Calculated properties

* alpha-lithium iodate: r²SCAN ε$_{s}$ 7.6; vs expt.: static permittivity 6.6 (for longitudinal-wave transducer element)